With PBE+D3(BJ), we obtain for PbSiP₂ (space group R3m) ((0001) plane strained biaxially by +1.6%, remaining dimensions unchanged) a mean distance to the nearest neighbour of 2.353 Å, a shortest distance from P to its first shell of neighbours of 2.196 Å and a longest distance from P to its first shell of neighbours of 2.373 Å.
With DFT (r2SCAN), we obtain for Ba₂Sb₂O₅ (space group P2₁/c) ((001) plane strained biaxially by +2%, remaining dimensions unchanged) a mean distance to the nearest neighbour of 2.147 Å, a shortest distance from Sb to its first shell of neighbours of 1.965 Å and a longest distance from Sb to its first shell of neighbours of 2.121 Å.
With DFT-PBEsol, we obtain for In4GaP2As3 (space group R3m) (+1% biaxial strain in the (11-20) plane, other dimensions held) a mean distance to the nearest neighbour of 2.558 Å, a shortest distance from P to its first shell of neighbours of 2.512 Å and a longest distance from P to its first shell of neighbours of 2.575 Å.
With PBE+D3(BJ), we obtain for SnSSe (space group P3m1) (+2.4% uniaxial strain along [1-100], other dimensions held) a mean distance to the nearest neighbour of 2.655 Å, a shortest distance from S to its first shell of neighbours of 2.607 Å and a longest distance from S to its first shell of neighbours of 2.650 Å.
Calculations on Nb₃MoO₈ (space group C222) (ε = +1.5% along [001], all other strain components zero) with DFT-PBEsol yield a mean distance to the nearest neighbour of 1.989 Å, a shortest distance from O to its first shell of neighbours of 1.949 Å and a longest distance from O to its first shell of neighbours of 2.172 Å.
Calculations on ordered Mg₀.₅Zn₀.₅GeO₂ (space group Pm) (using the MgCdGe₂O₄ cell parameters) with DFT-PBE yield a mean distance to the nearest neighbour of 1.955 Å and a mean distance from the Zn site to its 4 nearest neighbours of 2.062 Å.
With DFT-PBEsol, we obtain for InGa₂P₃ (space group I-4m2) (shear strain of +6.75% between the [100] and [001] directions) a mean distance to the nearest neighbour of 2.372 Å, a shortest distance from Ga to its first shell of neighbours of 2.339 Å and a longest distance from Ga to its first shell of neighbours of 2.409 Å.
Calculations on LuGe₂TaO₆ (space group P4/mmm) (using the TiGe₂TaO₆ cell parameters) with DFT-PBEsol yield a mean distance to the nearest neighbour of 2.064 Å and a mean distance from the Lu site to its 6 nearest neighbours of 1.989 Å.